First-principles data

We ran PET-OMat-S (machine-learned potential) on Sb2Te2S in R3m, rhombohedral (remark: doubtful: it includes the strain energy of another functional's geometry) and found that its E_form is -0.10 eV atom⁻¹. We ran GGA-PBEsol on Si3CGe2 in I-4m2 and found that its E_form is 0.29 eV atom⁻¹.